formula & symmetry & system & theory & frequency at which the normalised accumulated lattice thermal conductivity reaches 50% [cm-1] & frequency at which the normalised accumulated lattice thermal conductivity reaches 90% [cm-1] \\
\hline
cubic Ba$_{2}$GaSbO$_{6}$ & Fm$\bar{3}$m & at 300 K & r2SCAN & 81 & 263 \\
Ba2Mg2As2O & P63/mmc & at 600 K & r2SCAN+rVV10 & 53 & 125 \\
α-Ta$_{2}$C & - & at 300 K & r2SCAN & 133 & 173 \\
orthorhombic perovskite DyCoO$_{3}$ & - & at 600 K & r2SCAN+U & 72 & 281 \\
orthorhombic SrCaZnSbAs & Cmc2$_{1}$ & at 600 K & r2SCAN+rVV10 & 41 & 129 \\
rhombohedral LiTaTeO$_{6}$ & R3 & at 300 K & r2SCAN & 86 & 142 \\
orthorhombic SiP$_{2}$ & Pnma & at 300 K & r2SCAN+rVV10 & 85 & 188 \\
LiNbO3-type LiOsO$_{3}$ & R3c & at 300 K & r2SCAN & 74 & 163 \\
orthorhombic Y$_{3}$MnO$_{6}$ & Cmc2$_{1}$ & at 600 K & r2SCAN+U & 59 & 269 \\
cubic Ca$_{3}$Y$_{2}$Si$_{3}$O$_{12}$ & Ia$\bar{3}$d & at 600 K & r2SCAN & 59 & 295 \\
4H-AlN & P6$_{3}$mc & at 300 K & r2SCAN & 202 & 391 \\
hexagonal Ca$_{6}$CoN$_{5}$ & P6$_{3}$/mcm & at 600 K & r2SCAN & 80 & 217 \\
monoclinic BaW$_{2}$O$_{6}$ & C2/m & at 300 K & r2SCAN+U & 51 & 237 \\
orthorhombic NiSiTe & Pca2$_{1}$ & at 600 K & r2SCAN & 61 & 132 \\
Zn2ScSbO6 & R3 & at 300 K & r2SCAN & 60 & 214 \\
rhombohedral NaGdSe$_{2}$ & R$\bar{3}$m & at 600 K & r2SCAN+rVV10 & 66 & 124 \\
TlBa3US6 & R-3c & at 600 K & r2SCAN+rVV10 & 28 & 117 \\
rhombohedral Mg$_{2}$Al$_{3}$TiS$_{8}$ & R$\bar{3}$m & at 300 K & r2SCAN & 63 & 196 \\
Zn2BeO3 & Imm2 & at 300 K & r2SCAN & 83 & 184 \\
monoclinic Ba$_{2}$TaN$_{3}$ & C2/c & at 300 K & r2SCAN & 40 & 294 \\
tetragonal PtSO$_{4}$ & P4$_{2}$/m & at 600 K & r2SCAN & 57 & 147 \\
cubic SnS$_{2}$ & Fd$\bar{3}$m & at 600 K & r2SCAN & 40 & 76 \\
full-Heusler Co$_{2}$MnGa & - & at 300 K & r2SCAN & 165 & 233 \\
monoclinic CsLuW$_{2}$O$_{8}$ & P2/c & at 300 K & r2SCAN & 49 & 283 \\
HfTiO4 & P1 & at 300 K & r2SCAN & 52 & 200 \\
SrLa2ZrO6 & R3 & at 600 K & r2SCAN & 47 & 116 \\
monoclinic LiCoPO$_{4}$ & C2/c & at 600 K & r2SCAN+U & 93 & 271 \\
triclinic Na$_{3}$CoO$_{3}$ & P$\bar{1}$ & at 300 K & r2SCAN+U & 62 & 197 \\
orthorhombic Sr$_{2}$MgSbAs & Cmc2$_{1}$ & at 300 K & r2SCAN+rVV10 & 42 & 101 \\
triclinic Pd(AsF$_{6}$)$_{2}$ & P$\bar{1}$ & at 300 K & r2SCAN+rVV10 & 41 & 169 \\
AgPS2 & R-3 & at 300 K & r2SCAN & 23 & 35 \\
orthorhombic NiTi$_{2}$O$_{5}$ & Cmcm & at 300 K & r2SCAN+U & 69 & 232 \\